α-cristobalite SiO2(101) with 4.9 single silanols per nm², reaction O-SiHCl2* + N2O → O-SiCl2(OH)* + N2 (oxidant's insertion; following O-H* + SiHCl3 → O-SiHCl2* + HCl; the grafted Si is bonded to one O of the surface), 1.63 nm² cell by RPBE//r²SCAN+rVV10 (remark: not checked against measurements) -> energy of adsorption of the unreacted species (exothermic taken as negative) 0.08 eV, E(separated products) − E(separated reactants) -3.48 eV, ΔE from infinitely separated reactants to infinitely separated products for the best of the sites tested -3.69 eV, reaction energy ΔE$_{r}$ before product desorption, referenced to the separated reactants -3.36 eV, desorption energy of the gas-phase product -0.12 eV
Ge(110), with one F on each top Ge atom, etch step (*Ge)(*GeF)GeF2 + HF(g) → (*Ge)GeF3 + *GeHF (HF breaking the Ge-Ge chain bond; once the site has reacted with 1 F2), 1.36 nm² cell by HSE06-D3(BJ)//r²SCAN+rVV10 (remark: not checked against measurements) -> adsorption energy of the pre-reaction complex (negative if exothermic) -0.34 eV, product energy minus the sum of the isolated reactant energies -0.23 eV
β-Si$_{3}$N$_{4}$(0001) surface terminated with 6.0 Cl and 6.0 NH per nm², etch step Cl2(g) → Cl (near the surface, with no covalent bond to it) + Cl (on the site's own Si), with the surface's Si-Cl parted, which frees Cl, where Cl isn't free, but shares its unpaired electron with Cl, 2.6 Å away (the first reaction of Cl2 near the Si-N back bond (to *N) of (*N)2(*NH)SiCl), simulation cell with a 1.50 nm² cross-section parallel to the surface by r²SCAN+rVV10 (remark: not checked against measurements) -> adsorption energy of the unreacted molecule (negative = exothermic) -0.21 eV, reaction energy with the separated reactants as the zero of energy 1.87 eV